Simulation summary

A substitutional silver impurity at the silicon site (Ag_Si) in 3C-silicon carbide (defect conc. 1E20/cm³, zero charge, 3 unpaired e⁻) was studied in HSE06 (partly with r2SCAN force constants) + T-matrix and Boltzmann transport (remark: the same calculation in r2SCAN missed its lab check; leaves out scattering by the defect's spin or reorientation; from a small supercell, whose images affect the defect strongly), where its average inverse relaxation time for phonon-defect scattering at 2 THz (mass term only) equals 0.67 ns⁻¹, its average inverse relaxation time for phonon-defect scattering at 3 THz (mass term only) equals 5.0 ns⁻¹, its average inverse relaxation time for phonon-defect scattering at 4 THz (mass term only) equals 32 ns⁻¹, its average inverse relaxation time for phonon-defect scattering at 6 THz (mass term only) equals 350 ns⁻¹, its average inverse relaxation time for phonon-defect scattering at 8 THz (mass term only) equals 88 ns⁻¹ and its average inverse relaxation time for phonon-defect scattering at 12 THz (mass term only) equals 58 ns⁻¹.